First-principles data

With DD-RSH-CAM, we obtain for a Li_Sr center in GaO5SrTa (C2/c, #15) a charge-state transition level (−1/0) referenced to the VBM of 1.96 eV and a charge-state transition level (−1/0) under the CBM of 4.85 eV.